We ran DFT (LDA) on MnFePtNi (space group Cmmm) and found that its longest distance from Mn to its first shell of neighbours is 2.103 Å.

We ran DFT-PBEsol on MnZnAl4Te8 (space group C2, #5) (-1% (001) biaxial strain) and found that its longest distance from Mn to its first shell of neighbours is 2.669 Å and its strain normal to the (001) plane is 0.903 %.

When CdMnTe2 (space group Cm, #8) (+3% axial strain in the [100] direction) is calculated with DFT-PBEsol, the longest distance from Mn to its first shell of neighbours is 2.709 Å and the mean transverse strain is -1.024 %.